{"compound": "MoVP", "space_group": "P-62m", "method": "PBEsol+DMFT", "maximum long-time d-shell magnetic moment in the paramagnetic phase [μ_B]": 0.193, "max. instantaneous d moment [μ_B]": 1.832, "quasiparticle mass renormalisation": 1.182}
{"compound": "MgScCuZn", "space_group": "F-43m", "method": "vdW-DF3-opt1", "DOS within ~0.2 eV of E_F [states/eV per atom]": 0.533, "mean Fermi speed [10⁵ m/s]": 5.287}
{"compound": "Si4Ge2SnC", "space_group": "Cm", "method": "r2SCAN meta-GGA", "mean separation ⟨d⟩ between tin and its 4 closest neighbors [angstrom]": 2.526, "mean separation ⟨d⟩ between carbon and its 4 closest neighbors [angstrom]": 2.079}
{"compound": "CaCrOSe", "space_group": "Pmn21", "method": "HSE06 hybrid DFT", "remark": "doubtful: it relaxed to a cell whose proportions differ from the given one's by over 8%", "magnetic moment per atom [μB per atom]": 0.00}
{"compound": "Co2AlSi", "space_group": "Fm-3m", "system": "-0.8% (110) biaxial strain", "method": "MACE-MPA-0 (machine-learned potential)", "volume [Å³/atom]": 10.7}
{"compound": "FeMn4Ge3", "space_group": "P4/mmm", "method": "DFT (PBEsol)", "mass density [g/cm3]": 8.594, "average distance from each atom to its closest neighbor [angstrom]": 2.485, "a [angstrom]": 2.968, "unit cell dimension c [angstrom]": 10.82, "⟨d⟩ from the Mn site to its 14 NNs [angstrom]": 2.662}
{"compound": "TaW2Mo", "space_group": "Immm", "method": "DFT (PBEsol)", "DOS within ~0.2 eV of E_F [states/eV per atom]": 0.392, "mean Fermi speed [10⁵ m/s]": 7.879, "Hill-averaged shear modulus G_H [GPa]": 128.8, "E_VRH [GPa]": 335.9, "Hill-averaged Poisson ratio": 0.303, "longitudinal sound velocity v_l (polycrystalline) [km/s]": 5.224}
{"compound": "indium antimonate", "space_group": "P21/c", "method": "r2SCAN+D3(BJ)", "volume [Å³/atom]": 12.1}
{"compound": "CsAgOsO4", "space_group": "I-4", "method": "r2SCAN+D3(BJ)", "hole effective mass m_h* harmonically averaged over directions [m_e]": 3.186}
{"compound": "CuZn2AlS4", "space_group": "I-42m", "method": "AM05", "calculated minimum vertical band gap [eV]": 1.770}
{"compound": "Mg3Ir2RhAl3", "space_group": "P-62m", "method": "HSE12s+SOC", "calculated E_g [eV]": 0.00}
{"compound": "Al6N5As", "space_group": "P31m", "method": "r2SCAN meta-GGA", "remark": "without LO-TO splitting", "ω_max(Γ) [cm-1]": 725}
{"compound": "NbNi4Al5", "space_group": "P4/mmm", "method": "r2SCAN meta-GGA", "DOS within ~0.2 eV of E_F [states/eV per atom]": 0.372}
{"compound": "ordered In0.75Ga0.25Se", "space_group": "Cmcm", "method": "r2SCAN meta-GGA", "volume [Å³/atom]": 28.3}
{"compound": "BeCdSSe", "space_group": "Pmc21", "method": "r2SCAN+D3(BJ)", "ΔH_f [eV atom⁻¹]": -0.91}
{"compound": "ordered AlP0.25As0.75", "space_group": "P-4m2", "system": "+3% (001) biaxial strain", "method": "GFN1-xTB (tight binding)", "strain energy E_s [meV/atom]": 9.181, "direction-averaged in-plane stress σ_ip (positive for tension) [GPa]": 2.170}